Formula & Space group & System & Method & Remark & Result \\
\hline
Ba3MgO & Pm-3m & - & rev-vdW-DF2 & - & density of states N(E) averaged over approximately E$_F$ ± 0.4 eV 0.857 states/eV per atom \\
TaWSSe3 & P-6m2 & neutral Se vacancy (site 2 of 3), 36-atom cell & HSE06 & - & density of states N(E) averaged over approximately E$_F$ ± 0.4 eV 0.244 states/eV per atom \\
BiCu$_2$La$_3$O$_8$ & P4mm, #99 & - & PBEsol & doubtful: the average over energy may be far from the value at the Fermi level itself, and can even change the other way & density of states N(E) averaged over approximately E$_F$ ± 0.4 eV 0.289 states/eV per atom \\
AlCu$_2$Ni & I4/mmm, #139 & germanium atom occupying an aluminum lattice site (Ge$_{Al}$), doped with 20% germanium & r2SCAN+rVV10 & - & density of states N(E) averaged over approximately E$_F$ ± 0.4 eV 0.406 states/eV per atom \\
Zr$_3$Hf$_5$Ti & P$\bar{6}$2m, #189 & - & PBEsol & - & density of states N(E) averaged over approximately E$_F$ ± 0.4 eV 1.004 states/eV per atom; mixing energy relative to TiZr$_8$ and TiHf$_8$ in the P6/mmm structure -14.61 meV/atom \\
LaAu5 & P6/mmm & Zn substituting for Au (6-fold site), 10% Zn & HSE06 & - & density of states N(E) averaged over approximately E$_F$ ± 0.4 eV 0.474 states/eV per atom \\
Zn$_2$BaSb$_2$ & I4/mmm, #139 & tellurium atom occupying an antimony lattice site (Te$_{Sb}$), sublattice concentration 1/10 & r2SCAN+SOC & - & density of states N(E) averaged over approximately E$_F$ ± 0.4 eV 0.145 states/eV per atom \\
FeCuMnGe$_3$ & Imma, #74 & - & LDA & - & density of states N(E) averaged over approximately E$_F$ ± 0.4 eV 0.737 states/eV per atom; spin polarization around the Fermi energy -8.67 %; largest atomic spin magnetic moment 1.321 μB \\
Y4PtGa3 & P1 & neutral Ga vacancy (site 1 of 3), 32-atom cell & PBEsol & - & density of states N(E) averaged over approximately E$_F$ ± 0.4 eV 0.848 states/eV per atom \\
CuAg$_7$ & P4/mmm, #123 & - & r²SCAN & - & density of states N(E) averaged over approximately E$_F$ ± 0.4 eV 0.264 states/eV per atom \\
Heusler Co2MnGa & Fm-3m & Hf substituting for Mn, 25% Hf & HSE06 & - & density of states N(E) averaged over approximately E$_F$ ± 0.4 eV 0.384 states/eV per atom; spin polarization around the Fermi energy -27.71 %; cell spin magnetic moment 26.35 μB; largest atomic spin magnetic moment 4.088 μB \\
Cu$_4$PtLa & P$\bar{6}$m2, #187 & nickel atom occupying a platinum lattice site (Ni$_{Pt}$), sublattice concentration 1/6 & r2SCAN+rVV10 & - & density of states N(E) averaged over approximately E$_F$ ± 0.4 eV 0.456 states/eV per atom \\
PdAl2 & Fm-3m & Ag substituting for Pd, 1 in 8 & AM05 & - & density of states N(E) averaged over approximately E$_F$ ± 0.4 eV 0.385 states/eV per atom \\
Cd$_8$Sr$_4$Ca$_3$Ba & R3m, #160 & - & SOGGA11 & doubtful & density of states N(E) averaged over approximately E$_F$ ± 0.4 eV 0.789 states/eV per atom \\
hR24-tungsten triboride & - & vanadium atom occupying a tungsten lattice site, doped with 25% vanadium & LDA & - & density of states N(E) averaged over approximately E$_F$ ± 0.4 eV 0.112 states/eV per atom \\
CuPdPtFe & I$\bar{4}$m2, #119 & silver atom occupying a palladium lattice site (Ag$_{Pd}$), sublattice concentration 1/8 & MS-PBEl & - & density of states N(E) averaged over approximately E$_F$ ± 0.4 eV 0.455 states/eV per atom; spin polarization around the Fermi energy -39.02 %; cell spin magnetic moment 31.15 μB; largest atomic spin magnetic moment 3.328 μB \\
Zn$_2$PdBa & R3m, #160 & - & HSE06 & - & density of states N(E) averaged over approximately E$_F$ ± 0.4 eV 0.442 states/eV per atom \\
PtSTe & Pm, #6 & bismuth atom occupying a tellurium lattice site (Bi$_{Te}$) (site 1 of 4), sublattice concentration 1/8 & rev-vdW-DF2 & - & density of states N(E) averaged over approximately E$_F$ ± 0.4 eV 0.282 states/eV per atom \\
Rh$_4$MgSr & F$\bar{4}$3m, #216 & neutral rhodium vacancy (V$_{Rh}$), 24-atom host supercell & r²SCAN & - & density of states N(E) averaged over approximately E$_F$ ± 0.4 eV 0.917 states/eV per atom \\
Ag$_2$Pd$_5$ & C2/c, #15 & - & LDA & - & density of states N(E) averaged over approximately E$_F$ ± 0.4 eV 1.368 states/eV per atom \\
Al$_9$Sc$_2$Mg & P4/mmm, #123 & neutral antisite scandium on the magnesium sublattice (Sc$_{Mg}$), 48-atom host supercell & PBEsol & - & density of states N(E) averaged over approximately E$_F$ ± 0.4 eV 0.373 states/eV per atom \\
Y3Rh2AuIn3 & P-62m & - & WC & - & density of states N(E) averaged over approximately E$_F$ ± 0.4 eV 0.627 states/eV per atom \\
BaNi3Ge2 & P63/mmc & In substituting for Ge, 1 in 12 & r²SCAN & - & density of states N(E) averaged over approximately E$_F$ ± 0.4 eV 0.614 states/eV per atom \\
AuSrF$_4$ & I4/mcm, #140 & neutral antisite gold on the strontium sublattice (Au$_{Sr}$), 24-atom host supercell & r2SCAN+SOC & - & density of states N(E) averaged over approximately E$_F$ ± 0.4 eV 0.445 states/eV per atom \\